Computed values

We ran r2SCAN ΔSCF on r2SCAN+rVV10 geometries on a Mg atom (bonded to 7 C, and to N of the surface) of intact adsorbed MgCp2 on distorted form of the adsorbate-free c-TaN(100) surface (coverage 0.65 per nm²) (remark: not checked against measurements; the thin slab distorts; the surface is metastable, as it has a lower form; partly dissociated, with a bond stretched by over 18%; the slab is probably too thin, so it may be 0.4 eV off) and found that its core-level Mg 2p3/2 binding-energy shift (relative to Mg bonded to 10 C in gaseous MgCp2, after adding the adsorbate-free surface's work function) is -1.81 eV, its initial-state part of the Mg 2p3/2 shift (relative to Mg bonded to 10 C in gaseous MgCp2, after adding the adsorbate-free surface's work function) is 0.25 eV and its final-state (screening) part of the Mg 2p3/2 shift (relative to Mg bonded to 10 C in gaseous MgCp2, after adding the adsorbate-free surface's work function) is -2.06 eV.
We ran HSE06 ΔSCF on r2SCAN+rVV10 geometries on a surface Mg atom (bonded to 5 O, and to Cl of the adsorbate; 0.1 Å above the adsorbate-free surface's top heavy atom; one of 2 alike) beside the adsorbed product of the step Si2Cl6 → SiCl3* + SiCl3* (SiCl3 = trichlorosilyl) on clean MgO(100) slab (coverage 0.71 per nm²) (remark: its lab check passed, but had no case like this; the product may have lower forms) and found that its core-level Mg 2p3/2 binding-energy shift (relative to the substrate's own line) is 0.59 eV.